r²SCAN molecular dynamics gives the recoil ejection of ZrBr2 from the surface of initially bare monoclinic ZrO2(-111), then modified (O replaced by 2 Br: 5.3 per nm²) (kick along the outward normal to the group ZrBr2 as a whole, which has 2 Zr-O and 2 Zr-Br bonds to the surface and whose Zr lies 1.93 Å below the highest atom, 1.33 nm² cell at 0 K, one trajectory after a recoil of 12.04 eV, the departing fragment being the kicked atoms with any ligands that hung on them, less any that have broken away) (remark: may be off, as the trajectory didn't conserve energy well) a magnetic moment within the departing fragment's atomic spheres (at 16.96 fs) of 0.00 μB, a magnetic moment within the departing fragment's atomic spheres (at 34.95 fs) of 0.00 μB, a magnetic moment within the departing fragment's atomic spheres (at 55.49 fs) of 0.00 μB, a magnetic moment within the departing fragment's atomic spheres (at 79.11 fs) of 0.00 μB, a magnetic moment within the departing fragment's atomic spheres (at 103.11 fs) of 0.00 μB and a magnetic moment within the departing fragment's atomic spheres (at 132.22 fs) of 0.00 μB. r²SCAN molecular dynamics predicts that the recoil ejection of SO2 from the surface of oxygen-modified monolayer MoS2 with 5.7 O per nm² (SO2 given 3.316 eV along the outward surface normal as one unit, bound by 2 S-O and 1 S-Mo bonds, S 1.18 Å beneath the top atom, 1.40 nm² cell, T = 0 K, one MD run, leaving fragment counted as the kicked atoms and any ligands that stayed on them, without those that detached) (remark: may be off, as the trajectory didn't conserve energy well) has a magnetic moment within the departing fragment's atomic spheres (at 18.86 fs) of 0.00 μB, a magnetic moment within the departing fragment's atomic spheres (at 51.03 fs) of 0.00 μB, a magnetic moment within the departing fragment's atomic spheres (at 102.03 fs) of 0.00 μB and a magnetic moment within the departing fragment's atomic spheres (at 153.03 fs) of 0.00 μB. r²SCAN molecular dynamics predicts that the recoil ejection of WO from the surface of tungsten (110) (clean starting surface, added oxygen coverage 3.5 nm⁻²) (outward-normal kick to the whole WO group incl. shared ligands, 10 W-W and 2 O-W bonds to the surface, W 1.15 Å below the highest atom, 0.85 nm² cell, 0 K, single trajectory at 11.77 eV recoil, departing fragment = kicked atoms plus ligands still attached, minus any that broke away) has a magnetic moment within the departing fragment's atomic spheres (at 195.16 fs) of 4.37 μB, a magnetic moment within the departing fragment's atomic spheres (at 267.15 fs) of 4.50 μB and a magnetic moment within the departing fragment's atomic spheres (at 363.15 fs) of 4.54 μB. r²SCAN molecular dynamics predicts that the recoil ejection of CuH from the surface of copper (111) (clean starting surface, added hydrogen coverage 9.1 nm⁻²) (5.359 eV outward recoil normal to the surface applied to all of CuH including shared ligands, one trajectory, 9 Cu-Cu, 1 Cu-H, 2 H-Cu bonds to the surface, Cu 0.93 Å below the highest atom, A = 0.66 nm², T = 0 K, fragment tracked as kicked atoms plus retained ligands, lost pieces excluded) has a magnetic moment within the departing fragment's atomic spheres (at 136.15 fs) of 0.21 μB and a magnetic moment within the departing fragment's atomic spheres (at 188.49 fs) of 0.30 μB.